Cs3PdH5 (P4/mbm) by r²SCAN -> lattice parameter along the a axis 8.145 angstrom, c 6.318 angstrom